Simulation summary

| crystal | case | functional | remark | result |
|---|---|---|---|---|
| aqueous cleavage of the Si-O bond of Si(OSi(OH)3)2F-OSi(OH)3 (a cluster model of SiO2) by acid hydrolysis with H3O⁺ | associative attack at 1 molar etchant, with 3 more water molecules included explicitly | r²SCAN-D4/SMD//B3LYP-D4 | this method missed its lab check; in ωB97M-V/SMD it lies below a neighboring minimum, so is no barrier from that side; probably too high, as the hydronium must stay beside the bond | G(TS2) − G(separated reactants) for H transfer at 25 °C 82.3 kJ mol⁻¹; relative Gibbs energy of TS3 (Si-O scission and H transfer, 25 °C, separated reactants = 0) 80.6 kJ mol⁻¹ |
| Si-N acid hydrolysis in SiH$_{2}$(NH$_{2}$)-NHSiH$_{3}$ (cluster model of H-rich nitride or polysilazane, etchant: H$_{3}$O⁺, solvent: water) | associative attack at 1 molar etchant, with 3 more water molecules included explicitly | ωB97M-V/SMD//B3LYP-D4 | this method missed its lab check; in ωB97M-V/SMD it lies below a neighboring minimum, so is no barrier from that side | G(TS2) − G(separated reactants) for H transfer at 25 °C -10.2 kJ mol⁻¹ |
| aqueous-phase scission of the vanadium–oxygen bond in VO(OH)$_{2}$-OVO(OH)$_{2}$ (a molecular model for V$_{2}$O$_{5}$) by H$_{2}$O$_{2}$ (whose oxygen–oxygen bond stays intact) | 3 additional explicit H₂O, etchant at 1 mol L⁻¹, path starting with binding of the new group at the metal center | PBE0-D3(BJ)/SMD//B3LYP-D4 | this method missed its lab check; in ωB97M-V/SMD it lies below a neighboring minimum, so is no barrier from that side; includes the metal's uptake of water; the metal may hold too few waters; forms with a further bridge, which can be much lower, were left out | G(TS2) − G(separated reactants) for H transfer at 25 °C 31.1 kJ mol⁻¹ |
| aqueous-phase Ge–H bond breaking induced by OH⁻ in the GeH(SiH$_{3}$)(OH)–H cluster representing SiGe | associative attack at 1 molar etchant, with 3 more water molecules included explicitly | ωB97M-V/C-PCM//B3LYP-D4 | this method missed its lab check; no saddle was found, so a constrained structure stands in for it | ΔG of TS2 vs. separated reactants (Ge–H cleavage, 25 °C) 91.1 kJ mol⁻¹ |
| cleavage of the Si–O bond by HF in water for the Si(OH)$_{3}$-OSiH$_{3}$ cluster model of SiO$_{2}$ | associative attack at 1 molar etchant, with 2 more water molecules included explicitly | ωB97M-V/SMD//B3LYP-D4 | this method missed its lab check; in ωB97M-V/SMD it lies below a neighboring minimum, so is no barrier from that side | G(TS2) − G(separated reactants) for H transfer at 25 °C 44.4 kJ mol⁻¹; TS3 free energy vs. free reactants (Si-O bond rupture, 25 °C) 38.2 kJ mol⁻¹ |
| aqueous cleavage of the Si-O bond of SiF3-OSO2OH (a cluster model of SiO2 in sulfuric acid) by acid hydrolysis with H3O⁺ | associative attack at 1 molar etchant, with 3 more water molecules included explicitly | ωB97M-V/SMD//B3LYP-D4 | this method missed its lab check; no saddle was found, so a constrained structure stands in for it; probably too high, as the hydronium must stay beside the bond | G$_{rel}$(TS2) at 25 °C (Si–O bond making, isolated reactants = 0) 17.2 kJ mol⁻¹ |
| Ge–O bond scission by HF in water for GeH(GeH$_{3}$)$_{2}$–OH (a cluster model of Ge) | associative attack at 1 molar etchant, with 3 more water molecules included explicitly | ωB97M-V/SMD//B3LYP-D4 | this method missed its lab check; no saddle was found, so a constrained structure stands in for it; in ωB97M-V/SMD it lies below a neighboring minimum, so is no barrier from that side | ΔG of TS2 vs. separated reactants (Ge–O cleavage, 25 °C) 9.3 kJ mol⁻¹ |
| breaking of the Si-N bond by F⁻(aq) in silicon nitride modeled as the cluster Si(NHSiH$_{3}$)$_{2}$(OH)-NHSiH$_{3}$ | associative attack at 1 molar etchant, with 3 more water molecules included explicitly | PBE0-D3(BJ)/SMD//B3LYP-D4 | this method missed its lab check; in ωB97M-V/SMD it lies below a neighboring minimum, so is no barrier from that side | G(TS2) − G(separated reactants) for H transfer at 25 °C 61.5 kJ mol⁻¹; relative Gibbs energy of TS3 (Si-N scission and H transfer, 25 °C, separated reactants = 0) 66.9 kJ mol⁻¹ |
| aqueous Si-N scission with HF$_{2}$⁻ as the etching species (Si(CH$_{3}$)(NH$_{2}$)$_{2}$-NHSiH$_{3}$ cluster for SiCN) | associative attack at 1 molar etchant, with 3 more water molecules included explicitly | LC-ωPBE-D3(BJ)/SMD//B3LYP-D4 | this method missed its lab check; in ωB97M-V/SMD it lies below a neighboring minimum, so is no barrier from that side | Gibbs energy ΔG at 25 °C of transition state 2 (2 hydrogen transfers) referenced to infinitely separated reactants 48.0 kJ mol⁻¹; TS3 free energy referenced to the free reactants (H transfer, 25 °C) 46.5 kJ mol⁻¹ |
| the aqueous cleavage of the Ge-O bond of Ge(OH)2F-OSiH3 (a cluster model of SiGe's oxide) by water | 3 further explicit waters, in pure water, associative path | PBE0-D3(BJ)/SMD//B3LYP-D4 | this method missed its lab check; in ωB97M-V/SMD it lies below a neighboring minimum, so is no barrier from that side | G(TS2) − G(separated reactants) for H transfer at 25 °C 2.4 kJ mol⁻¹; TS3 free energy referenced to the free reactants (H transfer, 25 °C) 13.2 kJ mol⁻¹ |
| hydrolytic Si–O scission in aqueous acid (H$_{3}$O⁺) of the Si(OH)$_{3}$-OGe(OH)$_{3}$ cluster representing the oxide of SiGe | associative attack at 1 molar etchant, with 3 more water molecules included explicitly | LC-ωPBE-D3(BJ)/SMD//B3LYP-D4 | this method missed its lab check; in ωB97M-V/SMD it lies below a neighboring minimum, so is no barrier from that side; probably too high, as the hydronium must stay beside the bond | G(TS2) − G(separated reactants) for H transfer at 25 °C 72.5 kJ mol⁻¹; TS3 free energy vs. free reactants (Si-O bond rupture, 25 °C) 86.2 kJ mol⁻¹ |
| the aqueous cleavage of the Si-F bond of Si(OSiH3)2(OH)-F (a cluster model of fluorinated SiO2) by water (helped by HF) | 3 further explicit waters, etchant at 1 mol/L, associative path | PBE0-D3(BJ)/SMD//B3LYP-D4 | this method missed its lab check; in ωB97M-V/SMD it lies below a neighboring minimum, so is no barrier from that side | G(TS2) − G(separated reactants) for H transfer at 25 °C 56.5 kJ mol⁻¹ |
| breaking of the Si–O bond in the SiO$_{2}$ model compound Si(OSiH$_{3}$)(OH)$_{2}$-OSiH$_{3}$ by HF combined with HCl under aqueous conditions | extra explicit H2O: 3, etchant: 1 mol/L, preassociated, mechanism: associative | ωB97M-V/SMD//B3LYP-D4 | this method missed its lab check; in ωB97M-V/SMD it lies below a neighboring minimum, so is no barrier from that side | G(TS2) − G(separated reactants) for H transfer at 25 °C 38.6 kJ mol⁻¹; TS3 free energy referenced to the free reactants (H transfer, 25 °C) 36.8 kJ mol⁻¹ |
| wet chemical oxidation of the In-N bond in InN (cluster model In(OH)$_{2}$(H$_{2}$O)-NH$_{2}$) by aqueous Br$_{2}$ | 3 additional explicit water molecules, 1 M etchant, stepwise oxidation | ωB97M-V/SMD//B3LYP-D4 | this method missed its lab check; no saddle was found, so a constrained structure stands in for it; in ωB97M-V/SMD it lies below a neighboring minimum, so is no barrier from that side; includes the metal's uptake of water; the metal may hold too few waters | ΔG(separated reactants → TS2) for Br–Br bond cleavage at 25 °C -1.6 kJ mol⁻¹ |
| B–O hydrolysis assisted by H$_{3}$PO$_{4}$(aq) in borosilicate glass modeled as the BF$_{2}$–OSi(OH)$_{3}$ cluster | associative attack at 1 molar etchant, with 3 more water molecules included explicitly | LC-ωPBE-D3(BJ)/SMD//B3LYP-D4 | this method missed its lab check; in ωB97M-V/SMD it lies below a neighboring minimum, so is no barrier from that side | Gibbs energy ΔG at 25 °C of transition state 2 (2 hydrogen transfers) referenced to infinitely separated reactants -19.5 kJ mol⁻¹ |
| aqueous-phase peracetic acid oxidation of the Si-Ge bond in a Si(OH)$_{3}$-GeH$_{3}$ cluster representing SiGe | 3 additional explicit water molecules, 1 M etchant, stepwise oxidation | ωB97M-V/C-PCM//B3LYP-D4 | this method missed its lab check; in ωB97M-V/SMD it lies below a neighboring minimum, so is no barrier from that side | G(TS2) − G(separated reactants) for H transfer at 25 °C 64.3 kJ mol⁻¹ |
| Ge–Ge bond rupture on H₂O attack in aqueous medium (germanium represented by the cluster GeH(GeH$_{3}$)(OH)–GeH$_{3}$) | neat H₂O, direct path not via an adduct, 3 added explicit H₂O | ωB97M-V/SMD//B3LYP-D4 | this method missed its lab check; in ωB97M-V/SMD it lies below a neighboring minimum, so is no barrier from that side | G(TS2) − G(separated reactants) for H transfer at 25 °C 126.0 kJ mol⁻¹ |
| the aqueous cleavage of the Ge-H bond of GeH(GeH3)2-H (a cluster model of germanium) by OH⁻ | 2 further explicit waters, etchant at 1 mol/L, associative path | ωB97M-V/SMD//B3LYP-D4 | this method missed its lab check; no saddle was found, so a constrained structure stands in for it | ΔG of TS2 vs. separated reactants (Ge–H cleavage, 25 °C) 111.4 kJ mol⁻¹ |
| Si–F hydrolysis of Si(OH)$_{3}$-F (aqueous, H$_{3}$PO$_{4}$-assisted) | associative attack at 1 molar etchant, with 3 more water molecules included explicitly | ωB97M-V/C-PCM//B3LYP-D4 | this method missed its lab check; in ωB97M-V/SMD it lies below a neighboring minimum, so is no barrier from that side | G(TS2) − G(separated reactants) for H transfer at 25 °C 61.4 kJ mol⁻¹ |
| cleavage of the Si–O bond by HF in water for the Si(OSiH$_{3}$)(OH)$_{2}$-OSiH$_{3}$ cluster model of SiO$_{2}$ | associative attack at 1 molar etchant, with 2 more water molecules included explicitly | r²SCAN-D4/SMD//B3LYP-D4 | this method missed its lab check; in ωB97M-V/SMD it lies below a neighboring minimum, so is no barrier from that side | G(TS2) − G(separated reactants) for H transfer at 25 °C 35.4 kJ mol⁻¹ |
| acid hydrolysis of the Si–N bond in the silicon nitride cluster model Si(NH$_{2}$)$_{3}$-NHSi(NH$_{2}$)$_{3}$ by H$_{3}$O⁺ in aqueous solution | associative attack at 1 molar etchant, with 3 more water molecules included explicitly | ωB97M-V/SMD//B3LYP-D4 | this method missed its lab check; in ωB97M-V/SMD it lies below a neighboring minimum, so is no barrier from that side | G(TS2) − G(separated reactants) for H transfer at 25 °C -31.7 kJ mol⁻¹; Gibbs free energy of the fourth transition state (2 H transfers) relative to the separated reactants at 25 °C -28.0 kJ mol⁻¹; Gibbs energy of the hydrogen-transfer transition state TS5 referenced to infinitely separated reactants at 25 °C -26.7 kJ mol⁻¹ |
| Ga-P hydrolysis step in acidic wet etching of GaP (modeled by the Ga(OH)$_{2}$(H$_{2}$O)-PH$_{2}$ cluster) with aqueous H$_{3}$O⁺ | 1 further explicit water, etchant at 1 mol/L, hydrolysis | r²SCAN-D4/SMD//B3LYP-D4 | this method missed its lab check; in ωB97M-V/SMD it lies below a neighboring minimum, so is no barrier from that side; includes the metal's uptake of water; the metal may hold too few waters; with so few waters the separated reactants lie too high, so the etchant seems too reactive | ΔG of TS2 vs. separated reactants (Ga–P cleavage, 25 °C) -1.7 kJ mol⁻¹ |
| Si-Si bond cleavage in SiH(SiH$_{3}$)$_{2}$-SiH$_{3}$ (a cluster model of silicon) by NH$_{2}$O⁻ in aqueous solution | associative attack at 1 molar etchant, with 3 more water molecules included explicitly | ωB97M-V/SMD//B3LYP-D4 | this method missed its lab check; no saddle was found, so a constrained structure stands in for it | ΔG(separated reactants → TS2) for Si–Si bond cleavage at 25 °C 52.5 kJ mol⁻¹ |
| the aqueous cleavage of the B-O bond of B(OH)F-OSi(OH)3 (a cluster model of borosilicate glass) by F⁻ | 3 further explicit waters, etchant at 1 mol/L, associative path | DLPNO-CCSD(T)/CBS//B3LYP-D4 plus ωB97M-V/SMD solvation | this method missed its lab check; no saddle was found, so a constrained structure stands in for it | ΔG of TS2 vs. separated reactants (B–O cleavage, 25 °C) 65.0 kJ mol⁻¹ |
| cleavage of the Si–O bond by HF in water for the Si(OSiH$_{3}$)F$_{2}$-OSiH$_{3}$ cluster model of SiO$_{2}$ | associative attack at 1 molar etchant, with 3 more water molecules included explicitly | ωB97M-V/C-PCM//B3LYP-D4 | this method missed its lab check; in ωB97M-V/SMD it lies below a neighboring minimum, so is no barrier from that side | G(TS2) − G(separated reactants) for H transfer at 25 °C 38.0 kJ mol⁻¹ |
| reaction of aqueous HF plus H$_{3}$O⁺ that breaks the Hf–N bond in a Hf(OH)$_{3}$-NHHf(OH)$_{3}$ cluster representing the oxidized surface of hafnium nitride | reactants plus 3 explicit H2O, preformed etchant complex conc. 1 M, incoming group attaches to the metal first | LC-ωPBE-D3(BJ)/SMD//B3LYP-D4 | this method missed its lab check; no saddle was found, so a constrained structure stands in for it; includes the metal's uptake of water; the metal may hold too few waters; forms with a further bridge, which can be much lower, were left out | ΔG of TS2 vs. separated reactants (Hf–N cleavage, 25 °C) -179.3 kJ mol⁻¹ |
| attack by HF(aq) on the SiON model cluster Si(NHSiH$_{3}$)(OSiH$_{3}$)(OH)-OSiH$_{3}$ with rupture of the Si–O bond | associative attack at 1 molar etchant, with 3 more water molecules included explicitly | r²SCAN-D4/SMD//B3LYP-D4 | this method missed its lab check; in ωB97M-V/SMD it lies below a neighboring minimum, so is no barrier from that side | G(TS2) − G(separated reactants) for H transfer at 25 °C 32.6 kJ mol⁻¹; TS3 free energy vs. free reactants (Si-O bond rupture, 25 °C) 40.7 kJ mol⁻¹ |
| the aqueous cleavage of the Si-O bond of Si(OSiH3)2(CH3)-OSiH3 (a cluster model of a low-k organosilicate) by HF | 3 further explicit waters, etchant at 1 mol/L, associative path | DLPNO-CCSD(T)/CBS//B3LYP-D4 plus ωB97M-V/SMD solvation | this method missed its lab check; in ωB97M-V/SMD it lies below a neighboring minimum, so is no barrier from that side | Gibbs free energy ΔG at 25 °C of the second transition state, in which the Si–O bond breaks and H is transferred, referenced to infinitely separated reactants 70.5 kJ mol⁻¹ |
| oxidative reaction between the HO$_{2}$⁻ ion and the Ge–H bond of GeH(SiH$_{3}$)(OH)–H (model cluster for SiGe) in aqueous medium | 3 additional explicit water molecules, 1 M etchant, stepwise oxidation | ωB97M-V/C-PCM//B3LYP-D4 | this method missed its lab check; probably too high, as this functional overestimates saddles with a long O-O bond | relative free energy ΔG of transition state 2 (H–O formation with rupture of Ge–H and O–O) at 25 °C with the separated reactants taken as zero 112.1 kJ mol⁻¹ |
| the aqueous cleavage of the Si-N bond of SiF3-NH2 (a cluster model of silicon nitride) by HF | 3 further explicit waters, etchant at 1 mol/L, associative path | r²SCAN-D4/SMD//B3LYP-D4 | this method missed its lab check; in ωB97M-V/SMD it lies below a neighboring minimum, so is no barrier from that side | G(TS2) − G(separated reactants) for H transfer at 25 °C -23.2 kJ mol⁻¹ |
| aqueous-phase B–F bond cleavage in [B(OH)F$_{2}$-F]⁻ by H2O with assistance from HF | dissociative reaction path, 1 M etchant, 3 added explicit waters | ωB97M-V/SMD//B3LYP-D4 | this method missed its lab check; no saddle was found, so a constrained structure stands in for it | G$_{rel}$(TS2) at 25 °C (B–O bond making, isolated reactants = 0) 84.1 kJ mol⁻¹ |
| H$_{3}$PO$_{4}$-promoted aqueous-phase hydrolysis of the Si-O linkage in the Si(OSiH$_{3}$)F$_{2}$-OSiH$_{3}$ cluster representing SiO$_{2}$ | associative attack at 1 molar etchant, with 3 more water molecules included explicitly | ωB97M-V/C-PCM//B3LYP-D4 | this method missed its lab check; in ωB97M-V/SMD it lies below a neighboring minimum, so is no barrier from that side | G(TS2) − G(separated reactants) for H transfer at 25 °C 53.1 kJ mol⁻¹; TS3 free energy referenced to the free reactants (H transfer, 25 °C) 45.4 kJ mol⁻¹; Gibbs free energy of the fourth transition state (Si-O bond cleavage) relative to the separated reactants at 25 °C 59.0 kJ mol⁻¹ |